DFT results

RPBE//rev-vdW-DF2 predicts that Ru(dmpd)2 adsorbed on Ru(10-15) precovered with 5.9 NH per nm² (1.69 nm² cell, dmpd: 2,4-dimethylpentadienyl) (remark: the same calculation in rev-vdW-DF2 missed its lab check on clean surfaces; the layer rearranges into a higher form than its reference, and a lower one may exist; an adsorbed state may be short-lived; the search may have missed a lower arrangement of the layer) has an adsorption energy penalty vs. the clean surface (positive = weaker binding) of 3.06 eV.

RPBE//rev-vdW-DF2 predicts that Rh(C₂H₄)₂(C5H7O2) on Si-precovered Rh(211) (4.5 Si per nm²) (1.78 nm² cell, acac: acetylacetonate) (remark: the same calculation in rev-vdW-DF2 missed its lab check on clean surfaces; it binds differently on the clean surface) has an adsorption energy penalty vs. the clean surface (positive = weaker binding) of 0.13 eV.

optB88-vdW//rev-vdW-DF2 gives MoH2(EtCp)2 adsorbed on Mo(110) precovered with 1.7 (EtCp) per nm² (1.75 nm² cell) (remark: the same calculation in rev-vdW-DF2 missed its lab check on clean surfaces; an adsorbate's ring lies on the surface, and has nearly left its metal; it may split as it lands) an adsorption energy penalty vs. the clean surface (positive = weaker binding) of 0.70 eV.

RPBE//rev-vdW-DF2 gives SiH3 adsorbed on Ni/Si-terminated NiSi(111) precovered with 1.9 dmap per nm² (1.54 nm² cell, dmap: 1-dimethylamino-2-propoxide) (remark: the same calculation in rev-vdW-DF2 missed its lab check on clean surfaces; the layer has a lower arrangement that the search missed; the clean surface's cell may differ in width) an adsorption energy penalty vs. the clean surface (positive = weaker binding) of 0.35 eV.

optB88-vdW//rev-vdW-DF2 predicts that IrCp(CO)2 adsorbed on Ir(211) precovered with 7.7 O per nm² (1.82 nm² cell) (remark: the same calculation in rev-vdW-DF2 missed its lab check on clean surfaces; an adsorbed state may be short-lived; an adsorbate's ring lies on the surface, and has nearly left its metal; a pose with a barely broken bond is lower; it may split as it lands) has an adsorption energy penalty vs. the clean surface (positive = weaker binding) of 2.67 eV.